First-principles data

1. second intermediate in the aqueous cleavage of the Ge-O bond of GeF3-OSi(OH)3 (a cluster model of a silicate of Ge) by F⁻, 3 further explicit waters, etchant at 1 mol/L, associative path; at this point: adduct: B3LYP-D4/C-PCM distance between the central Ge and the leaving O 1.824 angstrom
2. the third intermediate in the aqueous cleavage of the Ge-O bond of Ge(OH)3-OGe(OH)3 (a cluster model of GeO2) by HF, 1 further explicit water, etchant at 1 mol/L, associative path; at this point: adduct: B3LYP-D4/C-PCM distance between the central Ge and the leaving O 2.027 angstrom, d(Ge–F) of the new bond 1.832 angstrom, ∠(new bond, bond to LG) 179 degrees